- Li3InSe2Cl2 (P-4m2), (001) surface: r2SCAN+rVV10 surface energy γ 0.47 J/m²
- Ge28Sb3 (R3m), (02-21) surface: r2SCAN+rVV10 surface energy γ 1.08 J/m²